a free-standing (112) slab of tetragonal (P42/nmc) Hf0.5Zr0.5O2 with 7 cation layers (indexed on a 3.6 × 3.6 × 5.2 Å cell, Hf and Zr in alternate planes, bare) was studied in r²SCAN on r²SCAN+rVV10 geometries (remark: not checked against measurements), where its parent-crystal ΔE vs. bulk monoclinic (P21/c) equals 114.1 meV per cation.